Calculated properties

r²SCAN+rVV10 gives monoclinic Rb1 Te3 U1 Zn1 (P2₁/m) a nearest-neighbour bond length d(Zn–Te) of 2.61 angstrom, a nearest-neighbour bond length d(U–Te) of 3.13 angstrom and a nearest-neighbour bond length d(Rb–Te) of 3.62 angstrom. DFT (r2SCAN) predicts that SrY2Ga6 (P6/mmm) has a shortest Ga–Ga distance of 2.39 angstrom, a nearest-neighbour bond length d(Y–Ga) of 3.25 angstrom and a nearest-neighbour bond length d(Sr–Ga) of 3.27 angstrom. DFT (r2SCAN) predicts that rhombohedral Co2 Cr8 Cu1 Fe1 S16 (R3m) has a nearest-neighbour bond length d(Fe–S) of 2.27 angstrom, a nearest-neighbour bond length d(Co–S) of 2.28 angstrom, a nearest-neighbour bond length d(Cu–S) of 2.28 angstrom and a nearest-neighbour bond length d(Cr–S) of 2.37 angstrom. DFT (r2SCAN) predicts that Hf6CoAl2 (P-62m) has a nearest-neighbour bond length d(Hf–Co) of 2.55 angstrom and a nearest-neighbour bond length d(Hf–Al) of 2.91 angstrom. DFT (r2SCAN) predicts that tetragonal Cu2 F2 O4 Sr3 (I4/mmm) has a nearest-neighbour bond length d(Cu–O) of 1.94 angstrom, a nearest-neighbour bond length d(Sr–F) of 2.47 angstrom and a nearest-neighbour bond length d(Sr–O) of 2.55 angstrom. DFT (r2SCAN) predicts that LiCaAlH6 (P-31c) has a nearest-neighbour bond length d(Al–H) of 1.73 angstrom, a nearest-neighbour bond length d(Li–H) of 1.90 angstrom and a nearest-neighbour bond length d(Ca–H) of 2.23 angstrom. r²SCAN+rVV10 predicts that Ta4BTe4 (Pbam) has a shortest B–B distance of 2.10 angstrom, a nearest-neighbour bond length d(Ta–B) of 2.41 angstrom and a nearest-neighbour bond length d(Ta–Te) of 2.81 angstrom. DFT (r2SCAN) predicts that monoclinic Ag3 F6 Ru1 (P2₁/c) has a nearest-neighbour bond length d(Ru–F) of 1.98 angstrom and a nearest-neighbour bond length d(Ag–F) of 2.41 angstrom. DFT (r2SCAN) gives rhombohedral Ca3 Mn1 S8 Y3 (R3̄m) a nearest-neighbour bond length d(Mn–S) of 2.66 angstrom, a nearest-neighbour bond length d(Y–S) of 2.75 angstrom and a nearest-neighbour bond length d(Ca–S) of 2.81 angstrom. DFT (r2SCAN) predicts that Ta5NbC4 (C2/m) has a nearest-neighbour bond length d(Ta–C) of 2.17 angstrom and a nearest-neighbour bond length d(Nb–C) of 2.22 angstrom. DFT (r2SCAN) predicts that Ni3Sn-type ZrNi₃ has a shortest Ni–Ni distance of 2.45 angstrom and a nearest-neighbour bond length d(Zr–Ni) of 2.64 angstrom. r²SCAN+rVV10 predicts that rhombohedral Bi1 K4 Pu3 S8 (R3̄m) has a nearest-neighbour bond length d(Pu–S) of 2.81 angstrom, a nearest-neighbour bond length d(Bi–S) of 2.84 angstrom and a nearest-neighbour bond length d(K–S) of 3.17 angstrom. r²SCAN+U+rVV10 predicts that NaMnI3 (P21/m) has a nearest-neighbour bond length d(Mn–I) of 2.83 angstrom and a nearest-neighbour bond length d(Na–I) of 3.07 angstrom. r²SCAN+rVV10 predicts that tetragonal In2 Ir1 La1 Te1 (P4/mmm) has a nearest-neighbour bond length d(Ir–In) of 2.57 angstrom, a nearest-neighbour bond length d(La–Ir) of 2.72 angstrom and a nearest-neighbour bond length d(La–Te) of 3.63 angstrom. r²SCAN+rVV10 predicts that tetragonal Bi5 Ge1 Sr8 (I4̄) has a nearest-neighbour bond length d(Sr–Bi) of 3.35 angstrom and a nearest-neighbour bond length d(Sr–Ge) of 3.36 angstrom. DFT (r2SCAN) predicts that monoclinic Si1 Zn1 Zr2 (P2₁/m) has a nearest-neighbour bond length d(Zn–Si) of 2.45 angstrom and a nearest-neighbour bond length d(Zr–Si) of 2.76 angstrom. r²SCAN+rVV10 predicts that monoclinic Hg1 K2 S4 Si1 (C2) has a nearest-neighbour bond length d(Si–S) of 2.10 angstrom, a nearest-neighbour bond length d(Hg–S) of 2.38 angstrom and a nearest-neighbour bond length d(K–S) of 3.01 angstrom. DFT (r2SCAN) gives LiYPt2Ga2 (P-3m1) a nearest-neighbour bond length d(Pt–Ga) of 2.51 angstrom, a nearest-neighbour bond length d(Li–Ga) of 2.77 angstrom and a nearest-neighbour bond length d(Y–Pt) of 3.08 angstrom. DFT (r2SCAN) predicts that orthorhombic Cu1 Hf1 Si1 (Pnma) has a nearest-neighbour bond length d(Cu–Si) of 2.35 angstrom and a nearest-neighbour bond length d(Hf–Si) of 2.74 angstrom. r²SCAN+U predicts that tetragonal Ba1 La1 Ni1 O6 Ru1 (I4̄) has a nearest-neighbour bond length d(Ru–O) of 1.96 angstrom, a nearest-neighbour bond length d(Ni–O) of 2.06 angstrom, a nearest-neighbour bond length d(La–O) of 2.49 angstrom and a nearest-neighbour bond length d(Ba–O) of 2.70 angstrom. DFT (r2SCAN) predicts that Sr2MgAu3Ge4 (P-4m2) has a nearest-neighbour bond length d(Au–Ge) of 2.55 angstrom, a nearest-neighbour bond length d(Mg–Ge) of 2.71 angstrom and a nearest-neighbour bond length d(Sr–Ge) of 3.37 angstrom. DFT (r2SCAN) predicts that tetragonal Cl1 K2 O2 (I4/mmm) has a shortest O–O distance of 1.33 angstrom, a nearest-neighbour bond length d(K–O) of 2.86 angstrom and a nearest-neighbour bond length d(K–Cl) of 3.22 angstrom. DFT (r2SCAN) predicts that Ba2AgIn (P4/mmm) has a nearest-neighbour bond length d(Ba–Ag) of 3.57 angstrom and a nearest-neighbour bond length d(Ba–In) of 3.67 angstrom. DFT (r2SCAN) predicts that tetragonal In1 La2 Pd1 (P4/mmm) has a nearest-neighbour bond length d(La–Pd) of 3.17 angstrom and a nearest-neighbour bond length d(La–In) of 3.46 angstrom.